Simulation summary

PbCa (P4/mmm, No. 123) by WC (remark: doubtful: it includes the strain energy of another functional's geometry) -> energy of mixing from Ca and Pb in the Fm-3m structure -593.7 meV/atom